compound & space group & theory & states at the Fermi level [per eV per atom] \\
\hline
Zn3Al9S16 & R3m & r²SCAN & 0.11 \\